Computed values

When a neutral Pd vacancy (site 3 of 3) in FePd3 (space group I4/mmm) (32-atom cell) is calculated with r2SCAN meta-GGA, the mean outward displacement of first-shell atoms from the defect site is -0.052 Å and the maximum atomic displacement in the host lattice is 0.095 Å. When the (110) facet of Ti2CO (space group I41/amd) (thickness t = 7.5 Å) is calculated with DFT (PBEsol), the electron work function is 3.21 eV. We ran r²SCAN+D3(BJ) on Zr3VSe8 (space group R-3m) and found that its electronic DOS in a window of about ±0.4 eV centered on the Fermi energy is 0.332 states/eV per atom, its spin polarization near the Fermi level is 63.76 % and its maximum spin magnetic moment on a single atom is 1.504 μB. When the (110) facet of Ba3Mg2 (space group P4/mmm) (thickness t = 12.1 Å) is calculated with DFT (PBEsol), the surface formation energy is 0.43 J/m^2. We ran HSE06 hybrid DFT on the (110) surface of Ta8Ni (space group I4/mmm) (13.5 Å film) and found that its electron work function is 4.93 eV. When CaLaCuTe3 (space group P21/m) is calculated with DFT (PBEsol) (remark: doubtful), the orientationally averaged effective hole mass (harmonic average) is 0.600 mₑ. When a substitutional silver impurity at the palladium site in PdAl2 (space group Pnma) (substituted fraction x = 1/8) is calculated with optB88-vdW, the electronic DOS in a window of about ±0.4 eV centered on the Fermi energy is 0.246 states/eV per atom. We ran r2SCAN meta-GGA on the (110) surface of Ba2V2O7 (space group C2/m) (6.2 Å film) (remark: doubtful: the cells may differ in a second way, such as a distortion that only some of them made, so their differences needn't come from the stated change) and found that its surface formation energy is 0.52 J/m^2. When the (001) facet of Ca3Ir2Zn3 (space group Cmcm) (thickness t = 22.2 Å) is calculated with HISS, the calculated bandgap energy is 0.00 eV. When a (001)-oriented slab of ScGaAl (~8 Å thick, indexed on the ordered crystal's axes, outermost Ga replaced by In) is calculated with DFT-LDA, the electron work function is 3.53 eV. When CoPd2Pt (space group R3m) is calculated with SOGGA11, the magnetic moment per atom is 0.72 μ_B/atom. We ran HSE06 hybrid DFT on a substitutional selenium impurity at the phosphorus site (site 3 of 4) in InGa7P8 (space group Amm2) (substituted fraction x = 1/16) (remark: doubtful: it includes the strain energy of another functional's geometry) and found that its substitution energy is 1.03 eV.